With DFT-r2SCAN, we obtain for orthorhombic La3Pd4Zn4 [Immm] a rms displacement at 298 K (La, a) of 0.110 Å, a rms displacement at 298 K (La, b) of 0.115 Å, a rms displacement at 298 K (La, c) of 0.109 Å, a rms displacement at 298 K (Pd, a) of 0.113 Å, a rms displacement at 298 K (Pd, b) of 0.125 Å and a rms displacement at 298 K (Pd, c) of 0.109 Å.
With DFT-r2SCAN, we obtain for orthorhombic La3Gd5O12 [I212121] (remark: without LO-TO splitting) a top optical phonon of 551 cm⁻¹.
Calculations on orthorhombic Pd2Al [Pnma] with DFT-r2SCAN yield a rms displacement along one axis at 298 K (Pd) of 0.078 Å and a rms displacement along one axis at 298 K (Al) of 0.088 Å.
With DFT-r2SCAN, we obtain for Ca3BN3 [P63/m] (at 300 K) a median free path (heat carriers) of 28 nm, a median speed (heat carriers) of 3.7 km/s and a median lifetime (heat carriers) of 7.6 ps.
With DFT-r2SCAN, we obtain for rhombohedral Ba2La2ZnW2O12 [R-3] a highest phonon frequency of 842 cm-1, a highest longitudinal phonon frequency at gamma of 842 cm-1, a mean phonon frequency of 311 cm-1, a Debye temperature of the mean phonon frequency of 596 K, a widest phonon gap of 49 cm-1 and a zero point energy of 57.8 meV/atom.
Calculations on cubic ThOs4As12 [Im-3] with DFT-r2SCAN yield a strongest infrared line of 192 cm-1, a strongest infrared line's intensity of 2766 km/mol, a total infrared intensity of 7458 km/mol and a highest polar longitudinal frequency of 265 cm-1.
Calculations on mobile holes (h⁺) in rhombohedral CuGePS [R3m] with HSE06 + SOC yield a highest power factor over relaxation time (300 K) of 9.5 ×10¹⁰ W/(m K² s), a highest power factor over relaxation time (600 K) of 24 ×10¹⁰ W/(m K² s) and a highest power factor over relaxation time (900 K) of 42 ×10¹⁰ W/(m K² s).
Calculations on conduction electrons in monoclinic InP3O9 [Cc] with r2SCAN + SOC yield a highest power factor over relaxation time (300 K) of 3.2 ×10¹⁰ W/(m K² s), a highest power factor over relaxation time (600 K) of 8.6 ×10¹⁰ W/(m K² s) and a highest power factor over relaxation time (900 K) of 15 ×10¹⁰ W/(m K² s).